Relaxed structures from a DFT study of these cases:
- interstitial O in NiSi2 (Fm-3m)
- a neutral Ni vacancy in NiSi2 (Fm-3m)
- O trapped at a vacancy of Ni in NiSi2 (Fm-3m)
- a neutral Si vacancy in NiSi2 (Fm-3m)
- O trapped at a vacancy of Si in NiSi2 (Fm-3m)
- O migration by the interstitial mechanism in NiSi2 (Fm-3m)

They can include metastable forms, forms that only their symmetry keeps from distorting, and reference structures, such as a clean host or a free molecule. Many lattices were held, and may come from another functional. Learned potentials proposed many of the starting structures, and made any amorphous part.

A supercell (64 Ni, 1 O and 127 Si atoms), relaxed in r2SCAN:
192
Lattice="0 10.7692 10.7692 10.7692 0 10.7692 10.7692 10.7692 0" pbc="T T T"
Ni 8.088 8.102 0.024
Si 9.775 9.274 1.027
Ni 1.401 1.308 1.223
Si 4.058 4.045 1.332
Si 6.735 6.751 1.359
Ni 2.674 5.338 2.689
Ni 8.071 5.386 2.7
Ni 5.33 8.023 2.715
Ni 10.746 8.102 2.707
Si 12.108 12.091 3.908
Si 4.044 1.333 4.038
Si 1.327 4.01 4.037
Si 4.031 4.015 4.034
Si 6.726 4.024 4.038
Si 4.01 6.687 4.046
Si 12.114 9.429 4.034
Si 6.717 6.714 4.053
Si 9.415 6.74 4.051
Si 6.691 9.364 4.07
Si 9.376 9.411 4.071
Si 9.372 12.132 4.082
Ni 0.003 5.392 5.392
Ni 5.378 5.36 5.392
Ni 10.773 5.382 5.395
Ni 8.053 8.037 5.429
Ni 2.693 8.067 5.386
Ni 13.463 8.083 5.395
Ni 10.765 10.768 5.39
Ni 13.457 13.442 5.373
Si 6.745 1.34 6.745
Si 4.033 4.016 6.734
Si 6.731 4.021 6.738
Si 9.437 4.02 6.743
Si 1.352 6.731 6.735
Si 4.039 6.722 6.731
Si 9.417 6.71 6.749
Si 12.119 6.737 6.726
Si 4.039 9.42 6.731
Si 6.72 9.42 6.734
Si 9.42 9.412 6.719
Si 12.108 9.426 6.72
Si 14.807 9.427 6.735
Si 6.729 12.121 6.727
Si 9.419 12.126 6.709
Si 12.109 12.109 6.7
Si 14.805 12.108 6.727
Si 9.421 14.831 6.744
Si 12.12 14.8 6.717
Si 6.719 6.699 6.752
Ni 8.078 5.358 8.088
Ni 5.382 8.069 8.079
Ni 10.768 8.068 8.075
Ni 16.158 8.092 8.085
Ni 8.076 10.77 8.064
Ni 13.448 10.767 8.072
Ni 16.157 13.442 8.087
Ni 10.767 13.464 8.063
Ni 13.463 16.146 8.075
Si 9.469 1.319 9.389
Si 6.738 4.016 9.441
Si 9.434 4.021 9.419
Si 12.139 4.039 9.407
Si 4.022 6.746 9.428
Si 6.732 6.721 9.42
Si 9.427 6.711 9.425
Si 12.115 6.71 9.426
Si 14.816 6.736 9.42
Si 4.039 9.44 9.403
Si 6.729 9.42 9.419
Si 9.423 9.422 9.415
Si 12.115 9.414 9.422
Si 14.798 9.427 9.426
Si 17.511 9.436 9.438
Si 1.321 9.509 9.416
Si 4.056 12.132 9.396
Si 6.722 12.122 9.413
Si 9.422 12.117 9.414
Si 12.113 12.121 9.413
Si 14.796 12.108 9.423
Si 17.517 12.101 9.441
Si 6.738 14.824 9.415
Si 9.424 14.818 9.419
Si 12.111 14.812 9.42
Si 14.812 14.805 9.422
Si 9.429 17.523 9.419
Si 12.119 17.511 9.42
Ni 5.38 5.389 10.77
Ni 10.774 5.357 10.773
Ni 2.672 8.13 10.754
Ni 8.082 8.069 10.763
Ni 13.461 8.061 10.771
Ni 5.385 10.772 10.76
Ni 10.77 10.769 10.767
Ni 16.126 10.768 10.77
Ni 18.879 13.439 10.786
Ni 8.071 13.465 10.76
Ni 13.459 13.467 10.771
Ni 10.768 16.159 10.768
Si 20.736 12.258 11.752
Si 12.138 20.442 11.995
Si 12.127 3.886 12.104
Si 9.411 4.041 12.14
Si 6.733 6.725 12.113
Si 9.428 6.712 12.11
Si 12.117 6.681 12.114
Si 14.787 6.695 12.119
Si 4.059 9.421 12.114
Si 6.728 9.423 12.104
Si 9.425 9.417 12.113
Si 12.121 9.413 12.112
Si 14.811 9.406 12.119
Si 3.922 12.116 12.092
Si 6.703 12.117 12.106
Si 9.415 12.119 12.11
Si 12.117 12.116 12.113
Si 14.817 12.132 12.118
Si 6.726 14.809 12.116
Si 9.419 14.811 12.112
Si 12.117 14.831 12.116
Si 14.782 14.837 12.118
Si 17.508 14.796 12.116
Si 9.418 17.489 12.134
Si 14.796 17.53 12.102
Si 12.112 17.554 12.113
Si 17.449 9.398 12.156
O 20.024 10.805 12.195
Si 17.454 12.146 12.151
Ni 5.401 8.068 13.456
Ni 10.777 8.06 13.453
Ni 8.071 10.77 13.451
Ni 13.472 10.77 13.457
Ni 5.376 13.451 13.453
Ni 10.772 13.469 13.455
Ni 16.106 13.518 13.478
Ni 21.461 13.487 13.53
Ni 13.445 16.198 13.456
Ni 18.837 16.157 13.466
Ni 13.541 21.466 13.527
Ni 18.673 10.772 13.608
Si 9.425 6.723 14.806
Si 12.121 6.71 14.801
Si 6.731 9.424 14.805
Si 9.431 9.421 14.791
Si 12.123 9.412 14.799
Si 14.803 9.418 14.814
Si 6.726 12.112 14.805
Si 9.426 12.115 14.795
Si 12.123 12.126 14.808
Si 14.802 12.126 14.81
Si 17.465 12.181 14.838
Si 9.424 14.812 14.813
Si 12.117 14.824 14.8
Si 17.489 14.825 14.817
Si 20.174 14.815 14.83
Si 14.783 14.85 14.808
Si 12.102 17.531 14.81
Si 14.804 17.519 14.806
Si 17.505 17.505 14.805
Si 14.833 20.173 14.828
Ni 8.083 8.081 16.146
Ni 10.781 10.767 16.128
Ni 13.465 13.484 16.145
Ni 16.144 10.775 16.16
Ni 8.084 13.453 16.155
Ni 18.822 13.511 16.2
Ni 16.15 16.178 16.157
Ni 16.173 21.534 16.174
Si 9.437 9.424 17.477
Si 12.137 9.435 17.497
Si 9.444 12.109 17.487
Si 12.135 12.118 17.502
Si 14.809 12.138 17.501
Si 12.122 14.801 17.518
Si 14.812 14.821 17.495
Si 17.501 14.85 17.512
Si 14.812 17.523 17.501
Si 17.501 17.519 17.502
Si 20.203 17.512 17.499
Si 17.517 20.193 17.513
Ni 10.787 8.088 18.831
Ni 8.103 10.761 18.846
Ni 13.485 10.79 18.826
Ni 16.18 13.481 18.822
Ni 13.473 16.181 18.825
Ni 10.798 13.429 18.862
Ni 18.852 16.188 18.855
Si 14.853 14.854 20.15
Si 17.518 17.535 20.204
Si 20.28 20.229 20.175
Si 12.063 12.029 20.43
Ni 13.578 13.562 21.433
Ni 16.185 16.182 21.533
